crystal; system; method; remark; molecular ΔE_ads (negative for binding) [eV]
amorphous SiO2 with 4.1 F per nm²; (dimethylamino)trimethylsilane adsorbed, 1.45 nm² cell; rev-vdW-DF2//r2SCAN+rVV10; "not checked against measurements; one patch of a glass that a learned potential made; the slab has a lower form"; -0.58